First-principles data

N vacancy close to the Si3N4/Al0.25Ga0.75N interface for the two polar orientations of Al0.25Ga0.75N, 1.4 Å into amorphous Si3N4 from interface 2 (N face, (000-1), of Al0.25Ga0.75N), site bonded to 3 Si by r2SCAN (remark: one site in one model; not converged with the cell's size; the same calculation in HSE06 missed its lab check) => defect transition level (+1/-1) above EV of Al0.25Ga0.75N 2.35 eV
interstitial H near the interface of Al2O3 on Al0.25Ga0.75N(0001), 1.2 Å into the amorphous Al2O3 from interface 1, the Ga face, (0001), of Al0.25Ga0.75N against Al2O3, bonded to 1 O at charge +1, bonded to 1 Al at charge -1 by TASK (remark: one site in one model; one charge is only metastable; the H stays a proton, with its electrons on the stack's own atoms; the same calculation in HSE06 missed its lab check) => defect transition level (+1/0) above EV of Al0.25Ga0.75N 3.70 eV